{"formula": "MgSe (magnesium selenide)", "sg": "No. 59", "xc": "r²SCAN+rVV10 shifted to the HSE06 gap", "direct absorption onset at α = 1 μm⁻¹ [eV]": 3.73, "theoretical absorption onset energy minus bandgap [eV]": 0.11, "direct absorption onset at α = 10 μm⁻¹ [eV]": 4.67, "optical absorption coefficient for vertical transitions at a wavelength of 589 nm [per μm]": 0.00, "theoretical maximum power conversion efficiency of a 0.5 μm thick solar cell from direct absorption [%]": 0.6}
{"formula": "SrAgCdF6", "sg": "C2", "xc": "r²SCAN shifted to the HSE06 gap", "direct absorption onset at α = 1 μm⁻¹ [eV]": 2.95, "theoretical absorption onset energy minus bandgap [eV]": 0.05, "direct absorption onset at α = 10 μm⁻¹ [eV]": 5.49, "optical absorption coefficient for vertical transitions at a wavelength of 589 nm [per μm]": 0.00, "theoretical maximum power conversion efficiency of a 0.5 μm thick solar cell from direct absorption [%]": 1.9}
{"formula": "CePdF6 (cerium palladium fluoride)", "sg": "No. 163", "xc": "r²SCAN shifted to the HSE06 gap", "direct absorption onset at α = 1 μm⁻¹ [eV]": 3.11, "theoretical absorption onset energy minus bandgap [eV]": 0.21, "direct absorption onset at α = 10 μm⁻¹ [eV]": 3.18, "optical absorption coefficient for vertical transitions at a wavelength of 589 nm [per μm]": 0.00, "theoretical maximum power conversion efficiency of a 0.5 μm thick solar cell from direct absorption [%]": 3.3}
{"formula": "GeO2", "sg": "No. 15", "xc": "r²SCAN shifted to the HSE06 gap", "direct absorption onset at α = 1 μm⁻¹ [eV]": 5.48, "theoretical absorption onset energy minus bandgap [eV]": 0.29, "direct absorption onset at α = 10 μm⁻¹ [eV]": 6.02, "optical absorption coefficient for vertical transitions at a wavelength of 589 nm [per μm]": 0.00, "theoretical maximum power conversion efficiency of a 0.5 μm thick solar cell from direct absorption [%]": 0.0}
{"formula": "RbMgAsI6", "sg": "P312", "xc": "r²SCAN shifted to the HSE06 gap + SOC", "direct absorption onset at α = 1 μm⁻¹ [eV]": 2.97, "theoretical absorption onset energy minus bandgap [eV]": 0.02, "direct absorption onset at α = 10 μm⁻¹ [eV]": 3.08, "optical absorption coefficient for vertical transitions at a wavelength of 589 nm [per μm]": 0.00, "theoretical maximum power conversion efficiency of a 0.5 μm thick solar cell from direct absorption [%]": 5.0}
{"formula": "PrOBr", "sg": "No. 129", "xc": "r²SCAN shifted to the HSE06 gap", "remark": "4f levels left out", "direct absorption onset at α = 1 μm⁻¹ [eV]": 6.10, "theoretical absorption onset energy minus bandgap [eV]": 0.40, "direct absorption onset at α = 10 μm⁻¹ [eV]": 6.22, "optical absorption coefficient for vertical transitions at a wavelength of 589 nm [per μm]": 0.00, "theoretical maximum power conversion efficiency of a 0.5 μm thick solar cell from direct absorption [%]": 0.0}
{"formula": "C18H30N4S2", "sg": "No. 2", "xc": "r²SCAN+rVV10 shifted to the HSE06 gap", "direct absorption onset at α = 1 μm⁻¹ [eV]": 4.86, "theoretical absorption onset energy minus bandgap [eV]": 0.04, "direct absorption onset at α = 10 μm⁻¹ [eV]": 4.93, "optical absorption coefficient for vertical transitions at a wavelength of 589 nm [per μm]": 0.00, "theoretical maximum power conversion efficiency of a 0.5 μm thick solar cell from direct absorption [%]": 0.0}
{"formula": "C4H8ClCuOS", "sg": "No. 14", "xc": "r²SCAN+rVV10 shifted to the HSE06 gap", "direct absorption onset at α = 1 μm⁻¹ [eV]": 4.74, "theoretical absorption onset energy minus bandgap [eV]": 0.08, "direct absorption onset at α = 10 μm⁻¹ [eV]": 5.12, "optical absorption coefficient for vertical transitions at a wavelength of 589 nm [per μm]": 0.00, "theoretical maximum power conversion efficiency of a 0.5 μm thick solar cell from direct absorption [%]": 0.0}
{"formula": "Sr2Sn(OH)8", "sg": "No. 14", "xc": "r²SCAN+rVV10 shifted to the HSE06 gap", "direct absorption onset at α = 1 μm⁻¹ [eV]": 6.06, "theoretical absorption onset energy minus bandgap [eV]": 0.31, "direct absorption onset at α = 10 μm⁻¹ [eV]": 6.85, "optical absorption coefficient for vertical transitions at a wavelength of 589 nm [per μm]": 0.00, "theoretical maximum power conversion efficiency of a 0.5 μm thick solar cell from direct absorption [%]": 0.0}
{"formula": "Tl2CuF4", "sg": "I4/mmm", "xc": "r²SCAN shifted to the HSE06 gap", "direct absorption onset at α = 1 μm⁻¹ [eV]": 4.14, "theoretical absorption onset energy minus bandgap [eV]": 0.57, "direct absorption onset at α = 10 μm⁻¹ [eV]": 4.26, "optical absorption coefficient for vertical transitions at a wavelength of 589 nm [per μm]": 0.00, "theoretical maximum power conversion efficiency of a 0.5 μm thick solar cell from direct absorption [%]": 0.0}
{"formula": "C12H12CdN4O5S", "sg": "P-1", "xc": "r²SCAN+rVV10 shifted to the HSE06 gap", "direct absorption onset at α = 1 μm⁻¹ [eV]": 3.97, "theoretical absorption onset energy minus bandgap [eV]": 0.16, "direct absorption onset at α = 10 μm⁻¹ [eV]": 4.20, "optical absorption coefficient for vertical transitions at a wavelength of 589 nm [per μm]": 0.00, "theoretical maximum power conversion efficiency of a 0.5 μm thick solar cell from direct absorption [%]": 0.1}
{"formula": "Pb(PF6)Br", "sg": "No. 1", "xc": "r²SCAN shifted to the HSE06 gap + SOC", "direct absorption onset at α = 1 μm⁻¹ [eV]": 3.88, "theoretical absorption onset energy minus bandgap [eV]": 0.24, "direct absorption onset at α = 10 μm⁻¹ [eV]": 3.88, "optical absorption coefficient for vertical transitions at a wavelength of 589 nm [per μm]": 0.00, "theoretical maximum power conversion efficiency of a 0.5 μm thick solar cell from direct absorption [%]": 0.1}